Calculated properties

Calculations on monoclinic RhLi5O4 (C2/m) with r2SCAN yield a magnetic moment per atom of 0.0 μB/atom. With r²SCANh, we obtain for SrCa2Ti2O7 (I4/mmm) a calculated smallest direct band-gap energy E_g,dir of 3.53 eV, a theoretical density of 4.28 g cm⁻³ and an energy relative to competing phases of 19 meV atom⁻¹. With r²SCAN+rVV10, we obtain for cubic K2GeBr6 (Fm-3m) a theoretical density of 3.88 g cm⁻³, an energy relative to competing phases of 39 meV atom⁻¹ and a cohesive energy of 2.86 eV/atom. Calculations on orthorhombic Th3Y3O4Te10 (Amm2) with r²SCAN+rVV10 yield a calculated band gap of 0.0 eV. Calculations on orthorhombic perovskite CoYO3 with PBE yield a calculated band gap of 0.3 eV. With r²SCAN+U, we obtain for tetragonal CoCrO5P (P4_122) a maximum magnetic moment on an individual atom of 2.62 μ_B, a μ_0M_s of 0.00 T and a ferromagnetic stabilization energy relative to the lowest competing magnetic order of -15 meV per magnetic atom. Calculations on orthorhombic InBF4 (Pnma) with r2SCAN yield a theoretical density of 3.62 g cm⁻³, an energy relative to competing phases of -104 meV atom⁻¹ and a cohesive energy of 4.74 eV/atom. Calculations on cubic ReCs2Br6 (Fm-3m) with r2SCAN yield a maximum magnetic moment on an individual atom of 1.99 μ_B, a μ_0M_s of 0.00 T and a ferromagnetic stabilization energy relative to the lowest competing magnetic order of -8 meV per magnetic atom.